| Crystal | Space group | System | Method | Result |
|---|---|---|---|---|
| orthorhombic ordered Hf0.25Zr0.75N | Imm2 | - | r2SCAN+SOC | electronic DOS in a window of about ±0.4 eV centered on the Fermi energy 0.249 states/eV per atom |
| cubic ordered Mo0.75W0.25 | Fm-3m | - | PBEsol | density 12.68 g/cc; mean nearest-neighbour (NN) spacing 2.717 Å; a-axis length 6.274 Å; average distance d_avg from Mo to the 8 nearest atoms 2.717 Å; average distance d_avg from W to the 8 nearest atoms 2.717 Å |
| erlichmanite (osmium disulfide) | - | (0 0 1) surface, 11.2 Å slab | PBEsol | electron affinity 4.59 eV |
| monoclinic NbW3S8 | Pm | - | r2SCAN+D3(BJ) | average distance d_avg from S to the 3 nearest atoms 2.445 Å |